First-principles data

Q: What does RPBE on rescaled r²SCAN geometries give for a self-supporting film (orientation (111), thickness 0.87 nm) of Si₂Ti [Fddd, orthorhombic] (with a the shortest axis and c the longest, 14 atomic layers, both faces Si-terminated and cut 0.28 Å above the next Si layer, with 4.4 H atoms/nm² adsorbed in an ordered layer on the top face)?
A: The density of states at the Fermi level (per atom of the conductor) is 0.443 states/(eV atom).

Q: What does PBEsol on rescaled r²SCAN geometries give for an unsupported Ø 0.61 nm nanowire with [111] axial orientation, made of CTa [Fm3̄m, cubic] (20 atoms per repeat, as Ta10C10)?
A: The density of states at the Fermi level is 0.761 states/(eV atom).

Task: estimate the PBEsol on rescaled r²SCAN geometries result for a self-supporting film (orientation (101̄0), thickness 1.62 nm) of NbSi₂ [P6₂22, hexagonal] (23 atomic layers, both faces Si-terminated and cut 0.66 Å above the next Si layer).
Answer: density of states at the Fermi level 0.537 states/(eV atom)

Q: What does RPBE on rescaled r²SCAN geometries give for a self-supporting film (orientation (110), thickness 1.83 nm) of AlTi [P4/mmm, tetragonal] (indices of the four-atom cell, 13 atomic layers, both faces Al-terminated) (remark: functionals differ widely on its moments)?
A: The density of states at the Fermi level is 0.837 states/(eV atom).

Task: estimate the PBEsol result for rhodium atoms randomly occupying copper lattice sites in Al₂Cu [I4/mcm, tetragonal] (2.9 per 100 lattice sites, or 9% of the Cu sites).
Answer: density of states at the Fermi level 0.35 states/(eV atom)

Task: estimate the PBEsol on rescaled r²SCAN geometries result for an unsupported Ø 0.84 nm nanowire with [0001] axial orientation, made of Al₃Ni₂ [P3̄m1, trigonal] (20 atoms per repeat, as Al12Ni8).
Answer: density of states at the Fermi level 0.787 states/(eV atom)

Task: estimate the RPBE on rescaled r²SCAN geometries result for an unsupported Ø 0.84 nm nanowire with [001] axial orientation, made of RhSi [Pnma, orthorhombic] (26 atoms per repeat, as Rh13Si13) (remark: partly reconstructed from the ideal cut).
Answer: density of states at the Fermi level 0.842 states/(eV atom)

Task: estimate the r²SCAN on PBEsol geometries result for argon atoms randomly occupying tungsten lattice sites in W [Im3̄m, cubic] (3.0 per 100 lattice sites).
Answer: density of states at the Fermi level 0.42 states/(eV atom)